When Fe6GaCd [P4/mmm] is calculated with LDA (VWN), the net magnetization is 1.80 μB/atom.
We ran MVS on TaIrCo4 [F-43m] (+1.5% biaxial strain in the (001) plane) and found that its net magnetization is 1.25 μB/atom.
When Sr2Ni3O5 [Cmmm] is calculated with mBEEF, the net magnetization is 0.03 μB/atom.
When RbFeO6I [P312] is calculated with r²SCAN, the net magnetization is 0.22 μB/atom.
We ran SOGGA on HfReIr2Co2Al2 [P-4m2] and found that its net magnetization is 0.09 μB/atom.
We ran PBEsol+SOC on VO2 [Pbcn] and found that its net magnetization is 0.33 μB/atom.
When CoB2O4 [C2/c] (spins up-down-up-down) is calculated with r²SCAN, the net magnetization is 0.00 μB/atom.
We ran GGA-PBEsol on Sc2Ni9Ga [P4/mmm] (+1.2% biaxial strain in the (001) plane) and found that its net magnetization is 0.11 μB/atom.
When LiSc2OsO6 [P21/c] is calculated with GGA-PBEsol, the net magnetization is 0.30 μB/atom.
We ran HSE on MnSe [P-3m1] (-1% biaxial strain in the (0001) plane) and found that its net magnetization is 0.00 μB/atom.
When RuCoSi [P4/nmm] is calculated with DFT-LDA, the net magnetization is 0.00 μB/atom.
We ran r²SCAN+rVV10 on CdMoF6 [R-3] and found that its net magnetization is 0.25 μB/atom.
We ran TM on RhCo2Ir2Al5 [P4/mmm] and found that its net magnetization is 0.07 μB/atom.
We ran GGA-PBEsol on MnNiV2O7 [C2] (-4.5% uniaxial strain along [001]) (remark: not the ground state) and found that its net magnetization is 0.64 μB/atom.
When Mn2Rh3Ge [P-3m1] (at 9 GPa) is calculated with GGA-PBEsol, the net magnetization is 1.49 μB/atom.
When Fe2Pt5Ni2Si [P4/mmm] is calculated with DFT-LDA, the net magnetization is 0.80 μB/atom.
When MnRh2Al [P4/mmm] is calculated with vdW-DF2, the net magnetization is 1.03 μB/atom.
We ran r²SCAN on A-type Nd2O3 (remark: doubtful: the cell isn't fully relaxed) and found that its net magnetization is 1.20 μB/atom.
We ran r²SCAN+SOC on ScPtCo2 [P4/mmm] and found that its net magnetization is 0.70 μB/atom.
We ran HSEsol on ScIrCo2 [P4/mmm] (on the lattice of ScIrRh2) and found that its net magnetization is 0.92 μB/atom.
We ran rMS-RPBEl on TiNiCo2 [P4/mmm] and found that its net magnetization is 0.45 μB/atom.
When Fe2Sb3 [R-3c] is calculated with GGA-PBEsol, the net magnetization is 0.19 μB/atom.
When V3Ru2Fe [P4/mmm] (at 12 GPa) is calculated with GGA-PBEsol, the net magnetization is 0.22 μB/atom.
We ran DFT-LDA on UIr3B2 [P6/mmm] (+1.5% uniaxial strain along [0001]) and found that its net magnetization is 0.30 μB/atom.
We ran HSE on FrKMnF5 [Pmmm] and found that its net magnetization is 0.00 μB/atom.
We ran DFT-LDA on AgNi2VS4 [P-42m] (-1% biaxial strain in the (001) plane) (remark: doubtful: the smearing may have much effect on the result) and found that its net magnetization is 0.00 μB/atom.
When Ag2MnGeSe4 [I-42m] is calculated with HSE, the net magnetization is 0.62 μB/atom.
We ran HSE on Ir3Fe [Cmcm] (-1% biaxial strain in the (001) plane) and found that its net magnetization is 0.00 μB/atom.
We ran DFT-LDA on MnCo2Pb [Fm-3m] and found that its net magnetization is 1.27 μB/atom.
When Ca2GdIn9 [I4/mmm] is calculated with rVV10+U, the net magnetization is 0.60 μB/atom.
When Fe2Ga2Te5 [P-3m1] is calculated with r²SCAN+rVV10 (remark: not the ground state), the net magnetization is 0.81 μB/atom.
We ran HSE on stannite-type Cu2CoGeSe4 (remark: not the ground state) and found that its net magnetization is 0.37 μB/atom.